Calculated properties

HISS run on V_O complex with 2 N replacing 2 neighboring O, near the a-HfO₂/a-In₂O₃ interface, 2.0 Å into the amorphous HfO2 from interface 1 (remark: one site in one model; a nearby site is lower; a lower state of another sort isn't counted; includes a wider rearrangement of the stack; an unsure charge correction; the same calculation in HSE06 missed its lab check) finished: trap energy E_T − E_V for the +4/+3 transition, with respect to the a-In₂O₃ valence band = 1.94 eV